DFT results

V₃P₂ (space group P4/m, no. 83) by r2SCAN -> C16 15.6 GPa
Ba₁₂GaSi₃S₂₀ (space group Pm, no. 6) by r²SCAN+rVV10 -> C44 23.1 GPa, C55 20.3 GPa, C66 25.4 GPa, C15 1.6 GPa, C25 0.3 GPa, C35 1.3 GPa
TlCd(NO₂)₃ (space group R3, no. 146) by r2SCAN -> C15 0.2 GPa
Mn₃Cr₂Si₃O₁₂ (space group Ia-3d, no. 230) by r²SCAN+U -> C11 294 GPa, C12 107 GPa, C44 69.6 GPa